Computed values

orthorhombic Mg7Pt2Au2 in #44
functional: r²SCAN
bulk modulus B_0: 77 GPa

rhombohedral ScTiN2 in #166
functional: r²SCAN
bulk modulus B_0: 254 GPa

Ca2Cu3Ga6 in P-62m
functional: r²SCAN
bulk modulus B_0: 74 GPa

huntite-type NdFe3(BO3)4
functional: r2SCAN+U
bulk modulus B_0: 178 GPa

orthorhombic Cu2CdSiTeS3 in #31
functional: r²SCAN
bulk modulus B_0: 71 GPa

tetragonal Zn2OTe in #122
functional: r²SCAN
bulk modulus B_0: 84 GPa

orthorhombic MgZn2BeO4 in #31
functional: r²SCAN
bulk modulus B_0: 158 GPa

orthorhombic CaZrO3
functional: r²SCAN
bulk modulus B_0: 163 GPa
experiment: bulk modulus 154 GPa (GdFeO3-type perovskite, isothermal, from high-pressure compression)

Ba2Ag2HfSe5 in C2/m
functional: r2SCAN+rVV10
bulk modulus B_0: 58 GPa

rhombohedral Pt3Au2 in #166
functional: r²SCAN
bulk modulus B_0: 221 GPa

cubic CsFeO2
functional: r2SCAN+U
bulk modulus B_0: 82 GPa

orthorhombic LaY2OsSi2 in #62
functional: r²SCAN
bulk modulus B_0: 72 GPa